We ran r2SCAN with HSE06 band edges on Nb3Rh on amorphous ZrO2 (remark: a learned potential made the glass; doubtful) and found that its p-SBH is 3.92 eV. We ran r2SCAN+rVV10 with HSE06 band edges on P6222 NbSi2(10-10) on F-43m InSb(110) (remark: this method failed a lab check: a barrier's change between two metals on one substrate) and found that its n-SBH is -0.22 eV and its p-SBH is 0.31 eV. When cubic LaSb(100)/trigonal Te(10-10) is calculated with r2SCAN+rVV10 (remark: this method failed a lab check: work of separation), the work of separation is 0.63 J m-2. When I41/a CaZnF4(001) on I-4 ZnGa2S4(100) is calculated with r2SCAN+rVV10 with HSE06 band edges, the valence band lineup (film measured from the substrate) is -3.48 eV and the conduction band lineup (film measured from the substrate) is 0.78 eV. When PtO2 on SnSe2 is calculated with HSE06 with r2SCAN's spin-orbit shift, the computed band gap Eg of the bottom layer is 1.452 eV and the computed band gap Eg of the top layer is 3.429 eV. When Cmce BaSiN2(010) on P-43m Cu3NbS4(110) is calculated with r2SCAN+rVV10, the minimum distance across the interface d_min is 1.96 Å. When the TaN(10−10) (tungsten carbide structure)/Al(001) interface is calculated with r2SCAN+rVV10 (remark: this method failed its lab check), the work of separation is 1.83 J m-2, the work of adhesion Wad (at most 2γ_metal) is 1.83 J m-2 and the contact angle (CA) is 58 °. We ran r2SCAN+rVV10 on cubic LaMg3(100)/monoclinic ZnWO4(110) (remark: this method failed a lab check: work of separation) and found that its work of separation is 2.32 J m-2. When a tetragonal ZrO2(101)/orthorhombic Cu3AsS4(010) stack is calculated with r2SCAN+rVV10 with HSE06 band edges, the valence band lineup (film measured from the substrate) is -3.07 eV and the conduction band lineup (film measured from the substrate) is 1.65 eV. We ran r2SCAN on a RhSi/ZnSe(110) Schottky contact and found that its interfacial energy γ is 1.61 J m-2. When a TiAl/Ga2AsSb(110) Schottky contact is calculated with r2SCAN, the interfacial energy γ is 0.45 J m-2. When P63/mmc La(0001) on P63/mmc WSe2(0001) is calculated with r2SCAN+rVV10, the minimum distance across the interface d_min is 3.03 Å and the interfacial dipole shift is -0.80 eV.